Formula  System  Method  Remark  Result
InGaZnO$_{4}$ (amorphous, low density, 5.53 g/cm³)  In atom (bonded to 6 O; 3.96 Å from the defect) at an O vacancy holding one H (charge -1; as H on metal; the missing O was bonded to 1 In and 2 Zn; nearest metals Zn at 1.2 Å, In at 1.9 Å, Zn at 2.1 Å, Ga at 3.1 Å and Zn at 3.7 Å)  r2SCAN  not checked against measurements; a learned potential made the glass; metals trap two of the electrons, and in HSE06 such forms are almost never as stable as charge +1; includes a lasting rearrangement of the glass; without the cell's charged background, about 0.2 eV higher per unit of positive charge; with the core hole its sign may differ  ΔE$_{B}$(In 1s, initial state) with respect to the pristine-film In average -0.21 eV; initial-state ΔBE(In 1s) vs. the same atom without the defect -0.21 eV
overlayer of H atoms on C49-TiSi$_{2}$(021) (Si termination, a < c < b)  A = 1.36 nm²  r2SCAN+rVV10//rev-vdW-DF2  not checked against measurements  average formation energy per adsorbate at a coverage of 18.4 nm⁻², relative to gas-phase H$_{2}$ -0.22 eV